DFT results

Zr5CN4 [Immm], (010) surface, 4.6 Å film by AM05 (remark: doubtful: it includes the strain energy of another functional's geometry) -> specific surface energy 1.7 J/m2
Na2TaVSe4(11-20) surface [#187], film 3.5 angstroms in thickness by DFT (PBEsol) -> specific surface energy 0.8 J/m2
TaNbPd(100) surface [#129], film 8.2 angstroms in thickness by WC (remark: doubtful: it includes the strain energy of another functional's geometry) -> specific surface energy 2.8 J/m2
MoIr2(100) surface [#62], film 9.5 angstroms in thickness by GAM (remark: doubtful: it includes the strain energy of another functional's geometry) -> specific surface energy 3.1 J/m2
Ta5Ru(100) surface [#12], film 9.7 angstroms in thickness by r2SCAN meta-GGA -> specific surface energy 3.3 J/m2
HfCuGeSi(100) surface [#129], film 11.1 angstroms in thickness by DFT (PBEsol) -> specific surface energy 2.0 J/m2
NbRu5(100) surface [#65], film 7.6 angstroms in thickness by vdW-DF3-opt1 (remark: doubtful: it includes the strain energy of another functional's geometry) -> specific surface energy 3.3 J/m2
TaRu [Cmmm], (100) surface, 12.2 Å film by PET-OMat-S (machine-learned potential) -> specific surface energy 2.7 J/m2
RaGaAs [P3m1], (11-20) surface, 8.7 Å film by HISS (remark: doubtful: it includes the strain energy of another functional's geometry) -> specific surface energy 0.4 J/m2
NbPtSi(001) surface [#62], film 14.7 angstroms in thickness by DFT-LDA (remark: doubtful: it includes the strain energy of another functional's geometry) -> specific surface energy 2.7 J/m2
Ti4InSnC2(11-20) surface [#187], film 6.2 angstroms in thickness by DFT-LDA (remark: doubtful: it includes the strain energy of another functional's geometry) -> specific surface energy 2.5 J/m2
Sr3Pd2As3(001) surface [#63], film 7.9 angstroms in thickness by DFT (PBEsol) -> specific surface energy 0.8 J/m2
sodium bifluoride(001) surface [#58], film 6.9 angstroms in thickness by DFT (PBEsol) -> specific surface energy 0.3 J/m2
Pb3SnS2Se2(110) surface [#123], film 14.9 angstroms in thickness by rSCAN (remark: doubtful: it includes the strain energy of another functional's geometry) -> specific surface energy 0.2 J/m2
half-Heusler ErAuSn [F-43m], (110) surface, 4.7 Å film by DFT (PBEsol) -> specific surface energy 1.1 J/m2
LuPb2(110) surface [#139], film 10.9 angstroms in thickness by HSE06 hybrid DFT (remark: doubtful: it includes the strain energy of another functional's geometry) -> specific surface energy 0.6 J/m2
Ca3InN3 [P63/m], (0001) surface, 5.0 Å film by DFT (PBEsol) -> specific surface energy 0.6 J/m2
CaLaNiCu(010) surface [#38], film 5.9 angstroms in thickness by HSEsol (remark: doubtful: it includes the strain energy of another functional's geometry) -> specific surface energy 1.0 J/m2
HfRhSi(001) surface [#62], film 11.1 angstroms in thickness by HSE06 hybrid DFT (remark: doubtful: it includes the strain energy of another functional's geometry) -> specific surface energy 2.7 J/m2
RbSb2Se4(110) surface [#2], film 10.6 angstroms in thickness by r2SCAN+D3(BJ)-ATM (remark: doubtful: it includes the strain energy of another functional's geometry) -> specific surface energy 0.3 J/m2
Sc4ZrAg(110) surface [#123], film 9.0 angstroms in thickness by HSE06 hybrid DFT (remark: doubtful: it includes the strain energy of another functional's geometry) -> specific surface energy 1.2 J/m2
CeSbTe(001) surface [#129], film 9.0 angstroms in thickness by DFT-LDA (remark: doubtful: it includes the strain energy of another functional's geometry) -> specific surface energy 0.5 J/m2
Hf3NbCN2(010) surface [#44], film 11.3 angstroms in thickness by DFT (PBEsol) -> specific surface energy 1.7 J/m2
Sc4RhPd2Ag(10-10) surface [#166], film 5.3 angstroms in thickness by r2SCAN+D3(BJ) (remark: doubtful: it includes the strain energy of another functional's geometry) -> specific surface energy 1.7 J/m2